Computed values

## Cd2OSe (I-42d), O vacancy
DD-RSH-CAM results
remark: further charges may be stable
transition level above valence band (+2/+1): 1.10 eV
transition level below conduction band (+2/+1): 0.03 eV
transition level above valence band (+1/0): 1.14 eV
transition level below conduction band (+1/0): 0.00 eV

## Ba2InO3F (P4/nmm), Mg on In's site
DD-RSH-CAM results
remark: further charges may be stable
transition level above valence band (0/-1): 1.60 eV
transition level below conduction band (0/-1): 3.50 eV

## tetragonal Ga2GeSe (I-42d), boron replacing germanium
HSE06 results
transition level above valence band (0/-1): 0.03 eV
transition level below conduction band (0/-1): 1.17 eV

## tetragonal ordered Mg0.5Zn0.5Te (I-42d), fluorine replacing tellurium
r2SCAN+rVV10 with HSE06 band edges results
transition level above valence band (+1/-1): 1.66 eV
transition level below conduction band (+1/-1): 1.13 eV

## zinc oxide, rhodium replacing zinc
r2SCAN with HSE06 band edges results
transition level above valence band (+3/+2): 0.25 eV
transition level below conduction band (+3/+2): 2.28 eV
transition level above valence band (+2/+1): 1.12 eV
transition level below conduction band (+2/+1): 1.41 eV

## Zn8Se7S (F-43m), Zn vacancy, site 16e at 0.62 0.62 0.62
r2SCAN with HSE06 band edges results
transition level above valence band (-1/-2): 1.00 eV
transition level below conduction band (-1/-2): 1.47 eV

## θ-aluminum oxide (C2/m), hafnium replacing aluminum
r2SCAN results
transition level above valence band (+1/0): 4.76 eV
transition level above valence band (0/-1): 5.04 eV

## CuSbS3 (R-3), Si on Sb's site
HSE06 results
transition level above valence band (+1/-1): 0.19 eV
transition level below conduction band (+1/-1): 0.68 eV